Relaxed structures from a DFT study of CoCp(CO)2 adsorbed on bare rutile TiO2(110)

They can include metastable forms and reference structures, such as a clean host or a free molecule. Learned potentials proposed many of the starting structures, and made any amorphous part.

A slab (C7CoH17O80Ti36), relaxed in r2SCAN+rVV10 with the first 54 atoms held:
141
Lattice="10.9719 0 0 3.3121 10.4601 0 0 0 31" pbc="T T F"
H 0.693 0.504 5
H 3.074 2.247 5
H 5.455 3.991 5
H 7.835 5.734 5
H 10.216 7.477 5
H 12.597 9.221 5
H 6.201 1.511 5.433
O 2.484 1.582 5.391
O 4.865 3.325 5.391
H 8.581 3.255 5.433
H 10.962 4.998 5.433
O 7.245 5.068 5.391
H 2.371 6.741 5.433
O 9.626 6.812 5.391
H 4.751 8.485 5.433
O 12.007 8.555 5.391
H 7.132 10.228 5.433
O 3.415 10.299 5.391
O 6.676 0.872 6.001
O 9.057 2.615 6.001
O 11.438 4.358 6.001
O 2.846 6.102 6.001
O 5.227 7.845 6.001
O 7.608 9.588 6.001
Ti 0 0 7.27
Ti 5.486 0 7.27
O 9.032 0.152 7.27
O 4.321 1.591 7.27
Ti 2.381 1.743 7.27
Ti 7.867 1.743 7.27
O 11.413 1.895 7.27
O 6.701 3.335 7.27
Ti 4.761 3.487 7.27
Ti 10.247 3.487 7.27
O 2.821 3.639 7.27
O 9.082 5.078 7.27
Ti 1.656 5.23 7.27
Ti 7.142 5.23 7.27
O 5.202 5.382 7.27
O 11.463 6.821 7.27
Ti 4.037 6.973 7.27
Ti 9.523 6.973 7.27
O 7.583 7.125 7.27
O 2.871 8.565 7.27
Ti 6.417 8.717 7.27
Ti 11.903 8.717 7.27
O 9.963 8.869 7.27
O 5.252 10.308 7.27
O 6.676 0.872 8.538
O 9.057 2.615 8.538
O 11.438 4.358 8.538
O 2.846 6.102 8.538
O 5.227 7.845 8.538
O 7.608 9.588 8.538
O 2.412 1.737 9.31
O 4.781 3.472 9.316
O 7.155 5.21 9.307
O 9.545 6.962 9.303
O 11.923 8.703 9.306
O 3.334 10.448 9.302
O 8.643 0.692 10.548
Ti 1.24 0.846 10.454
O 11.024 2.436 10.544
Ti 3.623 2.585 10.502
Ti 5.975 4.314 10.492
Ti 8.365 6.056 10.451
O 7.194 7.666 10.544
Ti 10.749 7.81 10.468
O 9.576 9.408 10.547
Ti 13.137 9.552 10.46
O 4.74 1.027 10.573
O 7.123 2.77 10.571
O 2.433 4.183 10.559
O 9.5 4.514 10.558
O 4.812 5.923 10.555
O 11.88 6.26 10.56
O 3.292 8.006 10.557
O 5.673 9.746 10.562
Ti 6.71 0.84 10.687
Ti 9.088 2.581 10.684
Ti 11.469 4.326 10.678
Ti 2.875 6.072 10.681
Ti 5.26 7.814 10.679
Ti 7.639 9.554 10.679
O 2.381 1.736 11.842
O 7.167 5.232 11.836
O 9.537 6.966 11.842
O 11.918 8.712 11.845
O 3.322 10.456 11.834
O 4.783 3.477 11.867
O 6.705 0.841 12.532
O 9.089 2.588 12.532
O 11.448 4.339 12.523
O 2.859 6.104 12.525
O 5.25 7.827 12.525
O 7.638 9.554 12.527
Ti 2.391 1.75 13.643
Ti 7.165 5.218 13.628
Ti 9.543 6.96 13.634
Ti 11.919 8.707 13.638
Ti 3.336 10.441 13.623
Ti 4.795 3.473 13.714
O 4.293 1.599 13.919
O 6.72 3.366 13.916
O 2.855 3.591 13.9
O 5.266 5.346 13.929
O 5.237 10.321 13.927
O 9.078 0.094 13.977
Ti 7.89 1.723 14.014
O 11.452 1.828 13.984
Ti 10.264 3.471 14.008
O 9.078 5.107 13.96
Ti 1.671 5.221 13.992
O 11.455 6.849 13.959
Ti 4.055 6.96 14.01
O 7.638 7.075 13.971
O 2.858 8.588 13.964
Ti 6.439 8.694 13.994
O 10.011 8.815 13.978
Ti 8.811 10.445 14.008
O 6.676 0.875 15.078
O 9.076 2.599 15.086
O 11.46 4.343 15.067
O 2.879 6.06 15.071
O 5.243 7.842 15.074
O 7.607 9.59 15.08
O 4.772 3.448 16.017
H 2.042 0.087 16.171
C 3.873 3.062 16.656
C 1.975 0.589 17.122
H 10.907 1.492 17.146
C 0.875 1.296 17.642
Co 2.534 2.563 17.554
C 1.908 4.172 17.669
O 12.466 5.228 17.821
H 4.013 0.206 17.948
C 3.035 0.638 18.091
C 1.249 1.77 18.949
C 2.569 1.334 19.238
H 11.597 2.368 19.596
H 3.125 1.535 20.139

A slab (C7CoH17O80Ti36), relaxed in r2SCAN+rVV10 with the first 54 atoms held:
141
Lattice="10.9719 0 0 3.3121 10.4601 0 0 0 31" pbc="T T F"
H 0.693 0.504 5
H 3.074 2.247 5
H 5.455 3.991 5
H 7.835 5.734 5
H 10.216 7.477 5
H 12.597 9.221 5
H 6.201 1.511 5.433
O 2.484 1.582 5.391
O 4.865 3.325 5.391
H 8.581 3.255 5.433
H 10.962 4.998 5.433
O 7.245 5.068 5.391
H 2.371 6.741 5.433
O 9.626 6.812 5.391
H 4.751 8.485 5.433
O 12.007 8.555 5.391
H 7.132 10.228 5.433
O 3.415 10.299 5.391
O 6.676 0.872 6.001
O 9.057 2.615 6.001
O 11.438 4.358 6.001
O 2.846 6.102 6.001
O 5.227 7.845 6.001
O 7.608 9.588 6.001
Ti 0 0 7.27
Ti 5.486 0 7.27
O 9.032 0.152 7.27
O 4.321 1.591 7.27
Ti 2.381 1.743 7.27
Ti 7.867 1.743 7.27
O 11.413 1.895 7.27
O 6.701 3.335 7.27
Ti 4.761 3.487 7.27
Ti 10.247 3.487 7.27
O 2.821 3.639 7.27
O 9.082 5.078 7.27
Ti 1.656 5.23 7.27
Ti 7.142 5.23 7.27
O 5.202 5.382 7.27
O 11.463 6.821 7.27
Ti 4.037 6.973 7.27
Ti 9.523 6.973 7.27
O 7.583 7.125 7.27
O 2.871 8.565 7.27
Ti 6.417 8.717 7.27
Ti 11.903 8.717 7.27
O 9.963 8.869 7.27
O 5.252 10.308 7.27
O 6.676 0.872 8.538
O 9.057 2.615 8.538
O 11.438 4.358 8.538
O 2.846 6.102 8.538
O 5.227 7.845 8.538
O 7.608 9.588 8.538
O 2.399 1.731 9.305
O 4.782 3.475 9.302
O 7.172 5.226 9.31
O 9.54 6.96 9.316
O 11.914 8.699 9.307
O 3.333 10.45 9.303
O 8.641 0.692 10.547
Ti 1.225 0.836 10.468
O 11.024 2.435 10.549
Ti 3.611 2.583 10.459
O 2.436 4.18 10.546
Ti 6 4.335 10.455
O 4.814 5.924 10.55
Ti 8.382 6.074 10.503
Ti 10.735 7.802 10.492
Ti 13.121 9.548 10.45
O 4.739 1.03 10.558
O 7.121 2.773 10.556
O 9.504 4.515 10.571
O 11.882 6.258 10.567
O 7.192 7.668 10.561
O 3.289 8.003 10.555
O 9.573 9.412 10.56
O 5.67 9.748 10.558
Ti 6.704 0.845 10.684
Ti 9.085 2.583 10.679
Ti 11.47 4.326 10.682
Ti 2.874 6.073 10.679
Ti 5.255 7.816 10.679
Ti 7.636 9.559 10.686
O 2.397 1.736 11.844
O 4.776 3.475 11.834
O 7.15 5.211 11.844
O 11.929 8.717 11.836
O 3.326 10.453 11.842
O 9.539 6.971 11.867
O 6.691 0.867 12.531
O 9.074 2.588 12.524
O 11.474 4.328 12.527
O 2.868 6.086 12.526
O 5.234 7.841 12.526
O 7.617 9.583 12.531
Ti 2.398 1.73 13.637
Ti 4.776 3.479 13.623
Ti 7.171 5.21 13.647
Ti 11.922 8.71 13.628
Ti 3.328 10.452 13.634
Ti 9.545 6.975 13.712
O 9.071 5.09 13.895
O 5.235 5.327 13.941
O 11.474 6.859 13.921
O 7.608 7.065 13.924
O 10.024 8.841 13.922
O 9.083 0.105 13.969
O 4.304 1.617 13.968
Ti 7.88 1.731 14.009
O 11.462 1.845 13.968
O 6.675 3.356 13.972
Ti 10.267 3.471 13.994
O 2.866 3.584 13.974
Ti 1.674 5.217 14.011
Ti 4.046 6.968 13.994
O 2.866 8.598 13.962
Ti 6.432 8.702 14.005
O 5.24 10.336 13.97
Ti 8.811 10.454 14.013
O 6.689 0.861 15.085
O 9.07 2.611 15.067
O 11.431 4.37 15.073
O 2.871 6.088 15.075
O 5.251 7.816 15.079
O 7.633 9.556 15.078
O 9.518 6.957 16.012
H 5.358 5.28 16.211
C 8.837 6.253 16.649
C 5.838 5.208 17.172
H 6.071 3.022 17.521
Co 7.901 5.189 17.565
C 9.185 4.032 17.68
H 6.13 7.362 17.674
O 10.033 3.283 17.84
C 6.189 4.038 17.869
C 6.24 6.33 17.97
C 6.78 4.434 19.124
C 6.783 5.847 19.197
H 7.168 3.759 19.871
H 7.17 6.445 20.005

A slab (C7CoH17O80Ti36), relaxed in r2SCAN+rVV10 with the first 54 atoms held:
141
Lattice="10.9719 0 0 3.3121 10.4601 0 0 0 31" pbc="T T F"
H 0.693 0.504 5
H 3.074 2.247 5
H 5.455 3.991 5
H 7.835 5.734 5
H 10.216 7.477 5
H 12.597 9.221 5
H 6.201 1.511 5.433
O 2.484 1.582 5.391
O 4.865 3.325 5.391
H 8.581 3.255 5.433
H 10.962 4.998 5.433
O 7.245 5.068 5.391
H 2.371 6.741 5.433
O 9.626 6.812 5.391
H 4.751 8.485 5.433
O 12.007 8.555 5.391
H 7.132 10.228 5.433
O 3.415 10.299 5.391
O 6.676 0.872 6.001
O 9.057 2.615 6.001
O 11.438 4.358 6.001
O 2.846 6.102 6.001
O 5.227 7.845 6.001
O 7.608 9.588 6.001
Ti 0 0 7.27
Ti 5.486 0 7.27
O 9.032 0.152 7.27
O 4.321 1.591 7.27
Ti 2.381 1.743 7.27
Ti 7.867 1.743 7.27
O 11.413 1.895 7.27
O 6.701 3.335 7.27
Ti 4.761 3.487 7.27
Ti 10.247 3.487 7.27
O 2.821 3.639 7.27
O 9.082 5.078 7.27
Ti 1.656 5.23 7.27
Ti 7.142 5.23 7.27
O 5.202 5.382 7.27
O 11.463 6.821 7.27
Ti 4.037 6.973 7.27
Ti 9.523 6.973 7.27
O 7.583 7.125 7.27
O 2.871 8.565 7.27
Ti 6.417 8.717 7.27
Ti 11.903 8.717 7.27
O 9.963 8.869 7.27
O 5.252 10.308 7.27
O 6.676 0.872 8.538
O 9.057 2.615 8.538
O 11.438 4.358 8.538
O 2.846 6.102 8.538
O 5.227 7.845 8.538
O 7.608 9.588 8.538
O 2.4 1.729 9.317
O 4.773 3.467 9.308
O 7.165 5.218 9.303
O 9.543 6.96 9.306
O 11.925 8.703 9.302
O 3.344 10.455 9.31
O 8.645 0.694 10.546
Ti 1.241 0.844 10.502
Ti 3.596 2.568 10.494
Ti 5.981 4.316 10.45
O 4.813 5.921 10.545
Ti 8.37 6.063 10.468
O 7.195 7.664 10.547
Ti 10.755 7.811 10.462
O 9.578 9.409 10.544
Ti 13.144 9.561 10.453
O 4.741 1.027 10.569
O 11.023 2.438 10.56
O 7.12 2.771 10.557
O 2.432 4.181 10.558
O 9.501 4.516 10.56
O 11.882 6.26 10.561
O 3.292 8.002 10.558
O 5.674 9.745 10.571
Ti 6.708 0.84 10.678
Ti 9.087 2.584 10.68
Ti 11.469 4.328 10.687
Ti 2.877 6.071 10.683
Ti 5.258 7.812 10.676
Ti 7.641 9.554 10.681
O 4.786 3.488 11.837
O 7.157 5.222 11.842
O 9.54 6.965 11.845
O 11.916 8.711 11.836
O 3.318 10.443 11.842
O 2.396 1.742 11.869
O 6.703 0.85 12.525
O 9.069 2.605 12.526
O 11.45 4.351 12.532
O 2.866 6.09 12.53
O 5.248 7.814 12.522
O 7.646 9.555 12.525
Ti 4.781 3.478 13.628
Ti 7.161 5.219 13.634
Ti 9.544 6.957 13.638
Ti 11.913 8.718 13.625
Ti 3.346 10.432 13.642
Ti 2.401 1.745 13.717
O 4.332 1.626 13.919
O 11.439 1.83 13.933
O 2.883 3.609 13.93
O 5.243 10.316 13.89
O 9.073 0.094 13.961
Ti 7.877 1.735 13.994
O 6.697 3.365 13.959
Ti 10.266 3.469 14.007
O 9.073 5.103 13.966
Ti 1.671 5.226 14.014
O 5.256 5.332 13.97
O 11.451 6.85 13.968
Ti 4.056 6.958 14.003
O 7.635 7.072 13.969
O 2.849 8.581 13.959
Ti 6.44 8.697 13.991
O 10.007 8.813 13.973
Ti 8.816 10.448 14.01
O 6.699 0.859 15.074
O 9.078 2.588 15.077
O 11.464 4.328 15.077
O 2.861 6.098 15.084
O 5.244 7.837 15.066
O 7.601 9.6 15.071
O 2.381 1.701 16.024
H 9.458 0.579 16.32
H 13.281 8.371 16.623
C 1.772 0.936 16.664
C 9.877 0.082 17.181
C 13.432 9.16 17.345
Co 4.243 10.232 17.554
C 5.63 9.208 17.682
O 6.533 8.521 17.83
C 10.278 0.757 18.389
H 10.228 1.824 18.543
C 3.034 8.987 18.644
H 3.364 8.046 19.057
C 14.069 10.256 19.302
H 3.478 10.441 20.293

A slab (C7CoH17O80Ti36), relaxed in r2SCAN+rVV10 with the first 54 atoms held:
141
Lattice="10.9719 0 0 3.3121 10.4601 0 0 0 31" pbc="T T F"
H 0.693 0.504 5
H 3.074 2.247 5
H 5.455 3.991 5
H 7.835 5.734 5
H 10.216 7.477 5
H 12.597 9.221 5
H 6.201 1.511 5.433
O 2.484 1.582 5.391
O 4.865 3.325 5.391
H 8.581 3.255 5.433
H 10.962 4.998 5.433
O 7.245 5.068 5.391
H 2.371 6.741 5.433
O 9.626 6.812 5.391
H 4.751 8.485 5.433
O 12.007 8.555 5.391
H 7.132 10.228 5.433
O 3.415 10.299 5.391
O 6.676 0.872 6.001
O 9.057 2.615 6.001
O 11.438 4.358 6.001
O 2.846 6.102 6.001
O 5.227 7.845 6.001
O 7.608 9.588 6.001
Ti 0 0 7.27
Ti 5.486 0 7.27
O 9.032 0.152 7.27
O 4.321 1.591 7.27
Ti 2.381 1.743 7.27
Ti 7.867 1.743 7.27
O 11.413 1.895 7.27
O 6.701 3.335 7.27
Ti 4.761 3.487 7.27
Ti 10.247 3.487 7.27
O 2.821 3.639 7.27
O 9.082 5.078 7.27
Ti 1.656 5.23 7.27
Ti 7.142 5.23 7.27
O 5.202 5.382 7.27
O 11.463 6.821 7.27
Ti 4.037 6.973 7.27
Ti 9.523 6.973 7.27
O 7.583 7.125 7.27
O 2.871 8.565 7.27
Ti 6.417 8.717 7.27
Ti 11.903 8.717 7.27
O 9.963 8.869 7.27
O 5.252 10.308 7.27
O 6.676 0.872 8.538
O 9.057 2.615 8.538
O 11.438 4.358 8.538
O 2.846 6.102 8.538
O 5.227 7.845 8.538
O 7.608 9.588 8.538
O 2.398 1.731 9.303
O 4.79 3.482 9.306
O 7.165 5.22 9.316
O 9.533 6.954 9.312
O 11.921 8.703 9.303
O 3.332 10.449 9.305
Ti 3.617 2.588 10.45
O 8.642 0.691 10.546
Ti 1.229 0.838 10.467
O 11.024 2.436 10.549
O 2.434 4.182 10.547
Ti 6.003 4.335 10.491
Ti 8.361 6.059 10.504
Ti 10.738 7.802 10.459
O 9.573 9.41 10.547
Ti 13.127 9.551 10.461
O 4.74 1.031 10.554
O 7.121 2.772 10.568
O 9.501 4.514 10.572
O 4.812 5.926 10.558
O 11.881 6.259 10.559
O 7.192 7.669 10.559
O 3.289 8.004 10.558
O 5.67 9.748 10.557
Ti 6.705 0.842 10.678
Ti 9.088 2.581 10.684
Ti 11.469 4.327 10.68
Ti 2.874 6.072 10.684
Ti 5.255 7.815 10.683
Ti 7.637 9.559 10.675
O 2.394 1.738 11.84
O 4.764 3.474 11.835
O 9.547 6.975 11.848
O 11.919 8.711 11.838
O 3.325 10.453 11.844
O 7.153 5.222 11.866
O 6.695 0.848 12.526
O 9.084 2.579 12.528
O 11.468 4.337 12.525
O 2.859 6.093 12.531
O 5.237 7.842 12.529
O 7.623 9.584 12.522
Ti 2.393 1.736 13.632
Ti 4.772 3.477 13.626
Ti 11.918 8.706 13.628
Ti 3.329 10.448 13.636
Ti 7.149 5.212 13.71
Ti 9.54 6.956 13.652
O 6.673 3.341 13.915
O 9.087 5.104 13.902
O 5.224 5.325 13.923
O 7.639 7.09 13.923
Ti 5.498 -0.001 13.991
O 9.08 0.1 13.978
O 4.301 1.616 13.958
Ti 7.886 1.73 14.012
O 11.456 1.842 13.971
Ti 10.267 3.474 13.998
O 2.86 3.584 13.968
Ti 1.674 5.222 14.009
O 11.462 6.858 13.964
Ti 4.051 6.966 14.013
O 2.862 8.596 13.969
Ti 6.435 8.706 13.995
O 10.018 8.826 13.963
O 5.238 10.336 13.965
O 6.689 0.854 15.076
O 9.058 2.63 15.075
O 11.446 4.355 15.068
O 2.865 6.092 15.082
O 5.263 7.821 15.078
O 7.628 9.574 15.07
O 7.173 5.21 16.004
H 9.94 8.932 16.4
C 7.992 5.725 16.657
C 9.692 8.45 17.331
H 7.472 8.643 17.369
Co 9.177 6.437 17.624
C 10.101 4.976 17.75
O 10.689 4.011 17.922
C 8.371 8.307 17.862
H 11.645 7.732 18.117
C 10.579 7.841 18.241
C 8.457 7.67 19.141
C 9.813 7.362 19.367
H 7.628 7.424 19.785
H 10.216 6.837 20.22

A slab (C7CoH17O80Ti36), relaxed in r2SCAN+rVV10 with the first 54 atoms held:
141
Lattice="10.9719 0 0 3.3121 10.4601 0 0 0 31" pbc="T T F"
H 0.693 0.504 5
H 3.074 2.247 5
H 5.455 3.991 5
H 7.835 5.734 5
H 10.216 7.477 5
H 12.597 9.221 5
H 6.201 1.511 5.433
O 2.484 1.582 5.391
O 4.865 3.325 5.391
H 8.581 3.255 5.433
H 10.962 4.998 5.433
O 7.245 5.068 5.391
H 2.371 6.741 5.433
O 9.626 6.812 5.391
H 4.751 8.485 5.433
O 12.007 8.555 5.391
H 7.132 10.228 5.433
O 3.415 10.299 5.391
O 6.676 0.872 6.001
O 9.057 2.615 6.001
O 11.438 4.358 6.001
O 2.846 6.102 6.001
O 5.227 7.845 6.001
O 7.608 9.588 6.001
Ti 0 0 7.27
Ti 5.486 0 7.27
O 9.032 0.152 7.27
O 4.321 1.591 7.27
Ti 2.381 1.743 7.27
Ti 7.867 1.743 7.27
O 11.413 1.895 7.27
O 6.701 3.335 7.27
Ti 4.761 3.487 7.27
Ti 10.247 3.487 7.27
O 2.821 3.639 7.27
O 9.082 5.078 7.27
Ti 1.656 5.23 7.27
Ti 7.142 5.23 7.27
O 5.202 5.382 7.27
O 11.463 6.821 7.27
Ti 4.037 6.973 7.27
Ti 9.523 6.973 7.27
O 7.583 7.125 7.27
O 2.871 8.565 7.27
Ti 6.417 8.717 7.27
Ti 11.903 8.717 7.27
O 9.963 8.869 7.27
O 5.252 10.308 7.27
O 6.676 0.872 8.538
O 9.057 2.615 8.538
O 11.438 4.358 8.538
O 2.846 6.102 8.538
O 5.227 7.845 8.538
O 7.608 9.588 8.538
O 2.406 1.736 9.307
O 4.786 3.478 9.315
O 7.156 5.214 9.314
O 9.539 6.958 9.306
O 11.922 8.704 9.305
O 3.333 10.449 9.304
O 8.645 0.692 10.548
Ti 1.236 0.841 10.458
O 11.026 2.437 10.549
Ti 3.62 2.587 10.481
Ti 5.987 4.321 10.495
Ti 8.361 6.059 10.472
Ti 10.746 7.806 10.462
O 9.574 9.408 10.548
Ti 13.132 9.554 10.465
O 4.74 1.028 10.562
O 7.122 2.771 10.566
O 2.433 4.181 10.553
O 9.503 4.515 10.56
O 4.812 5.924 10.56
O 11.879 6.259 10.557
O 7.193 7.666 10.55
O 3.289 8.005 10.557
O 5.673 9.749 10.556
Ti 6.707 0.84 10.677
Ti 9.088 2.584 10.68
Ti 11.468 4.327 10.683
Ti 2.875 6.071 10.678
Ti 5.257 7.816 10.68
Ti 7.638 9.556 10.682
O 2.393 1.736 11.843
O 9.536 6.967 11.844
O 11.916 8.708 11.841
O 3.329 10.454 11.84
O 4.774 3.471 11.863
O 7.167 5.223 11.856
O 6.697 0.849 12.522
O 9.083 2.597 12.524
O 11.457 4.343 12.529
O 2.851 6.095 12.522
O 5.246 7.845 12.522
O 7.628 9.567 12.528
Ti 2.398 1.734 13.636
Ti 9.536 6.961 13.638
Ti 11.918 8.706 13.634
Ti 3.332 10.451 13.633
Ti 4.778 3.477 13.684
Ti 7.156 5.214 13.667
O 6.693 3.359 13.933
O 5.244 5.346 13.9
O 9.08 0.098 13.957
O 4.303 1.611 13.958
Ti 7.889 1.726 13.991
O 11.459 1.842 13.965
Ti 10.267 3.476 14.012
O 2.859 3.584 13.97
O 9.078 5.108 13.964
Ti 1.668 5.223 14.006
O 11.449 6.851 13.962
Ti 4.047 6.97 13.986
O 7.632 7.075 13.979
O 2.857 8.595 13.951
Ti 6.437 8.708 14.011
O 10.01 8.815 13.963
O 5.24 10.337 13.959
Ti 8.817 10.444 14.004
O 6.705 0.85 15.063
O 9.075 2.595 15.068
O 11.457 4.348 15.079
O 2.869 6.095 15.066
O 5.234 7.838 15.067
O 7.624 9.583 15.078
H 3.666 4.315 16.637
C 4.73 4.161 16.726
C 5.71 5.217 16.829
H 5.493 6.272 16.777
H 4.971 1.944 16.873
C 5.409 2.93 16.861
C 6.996 4.628 16.962
C 6.802 3.219 17.052
H 7.936 5.147 17.076
H 7.577 2.484 17.194
Co 5.738 4.11 18.56
C 4.914 5.196 19.614
C 6.261 3.113 19.86
O 4.365 5.92 20.315
O 6.617 2.446 20.724
